Calculated properties

When a substitutional vanadium impurity at the Si site neighboring the F interstitial in 4H-SiC (4H polytype, charge +1, Cs symmetry, atom: the defect's F, with 1 C and 1 V as neighbours) is calculated with DFT-r2SCAN (remark: further local modes may be missing), the ∠C–F–V is 157 °.